Simulation summary

tetragonal BaSc2As2O (space group P4/mmm); HSE06 hybrid DFT; computed band gap 0.00 eV